Simulation summary

Compound  Case  Theory  Remark  Result
polar o-phase (Pca21) HfO2 (111) film with 3 layers of metal ions and vacuum on both sides  polar axis c, in-plane lattice relaxed, with areas as cut, bare  r2SCAN+rVV10  this method missed its lab check  expansion (+) or contraction (−) of the 1–2 cation layer spacing relative to bulk (numbering starts at the face the polarization points toward) 2.6 %; expansion (+) or contraction (−) of the 2–3 cation layer spacing relative to bulk (numbering starts at the face the polarization points toward) 2.6 %
M-phase (P21/c) Hf0.5Zr0.5O2 (-111) film with 5 layers of metal ions and vacuum on both sides  Hf and Zr in alternate planes, with 4 HF taken up on each face per 44 Å² cell  r2SCAN+rVV10  not checked against measurements; sensitive to the arrangement of H  cation interlayer relaxation Δd_1,2 vs. bulk (counted from the higher-E_vac surface) 0.6 %; cation interlayer relaxation Δd_2,3 vs. bulk (counted from the higher-E_vac surface) 0.3 %; cation interlayer relaxation Δd_3,4 vs. bulk (counted from the higher-E_vac surface) 0.3 %; cation interlayer relaxation Δd_4,5 vs. bulk (counted from the higher-E_vac surface) 0.7 %
nonpolar o-phase (Pbcn) ZrO2 (110) film with 4 layers of metal ions and vacuum on both sides  indexed on a 5.0 × 5.6 × 5.2 Å cell, with 3 H2O taken up on each face per 39 Å² cell  r2SCAN+rVV10  not checked against measurements; the Pbcn crystal isn't quite a minimum; it may have no barrier to the lower form; only metastable  (d_1,2 − d_bulk)/d_bulk for cation planes numbered from the surface (mean over both sides of the slab) -3.1 %; (d_2,3 − d_bulk)/d_bulk for cation planes numbered from the surface (mean over both sides of the slab) -2.2 %